Na2CrF4 (P21/c); r2SCANh; enthalpy of formation -2.95 eV/atom
tetragonal Pd9Tl2Sb (I4mm); r²SCAN; enthalpy of formation -0.28 eV/atom
Heusler ScNi2Ga; r²SCAN; enthalpy of formation -0.56 eV/atom
rhombohedral ZnHfF6 (R-3); r2SCAN+rVV10; enthalpy of formation -3.53 eV/atom
TaSe (R-3m); r2SCAN+rVV10; enthalpy of formation -0.69 eV/atom
monoclinic Sr7CuTi6Ir2O24 (Cm); r²SCAN; enthalpy of formation -2.88 eV/atom
triclinic As16S17 (P1); HSE06; enthalpy of formation -0.15 eV/atom
MgHf3Fe8 (R3m); PBEsol; enthalpy of formation -0.25 eV/atom
hexagonal K6CdTe4 (P63mc); r²SCAN; enthalpy of formation -1.17 eV/atom
monoclinic Gd5Si2BO13 (Pm); r²SCAN; enthalpy of formation -3.50 eV/atom
triclinic AgHf14ZrO32 (P1); r²SCAN; enthalpy of formation -3.52 eV/atom
tetragonal Ba8Sr23VO32 (P4/mmm); r²SCAN; enthalpy of formation -2.83 eV/atom
MnSn2O6 (P42/mnm); HSE06; enthalpy of formation -1.63 eV/atom
monoclinic Zn3(AsO4)2 (P21/c); r²SCAN; enthalpy of formation -1.51 eV/atom
monoclinic Ba2SrWO6 (C2/m); r²SCAN; enthalpy of formation -3.00 eV/atom
tetragonal TiMnIr2 (P4/mmm); r²SCAN; enthalpy of formation -0.78 eV/atom
YbNiSb half-Heusler; r2SCAN+rVV10; enthalpy of formation -0.79 eV/atom
orthorhombic Ni8ZnSi2 (Immm); r²SCAN; enthalpy of formation -0.32 eV/atom
orthorhombic BaRhIn2 (Cmcm); r²SCAN; enthalpy of formation -0.59 eV/atom
KNaNdTaO5 (P4/nmm); HSE06; enthalpy of formation -2.81 eV/atom
CuGeAsS (Pca21); r²SCAN; enthalpy of formation -0.24 eV/atom
tetragonal LaRuIn5 (P4/mmm); r²SCAN; enthalpy of formation -0.43 eV/atom
triclinic Ag6Cd2Sn (P-1); r2SCAN+rVV10; enthalpy of formation -0.03 eV/atom
monoclinic Hf4NiGe4 (C2/m); r²SCAN; enthalpy of formation -0.70 eV/atom